Computed values

Crystal & Space group & Theory & Remark & Energy per atom referenced to the I41/acd structure [meV atom⁻¹] \\
\hline
NaC & Fm-3m & LAK & doubtful: it includes the strain energy of another functional's geometry & 2521 \\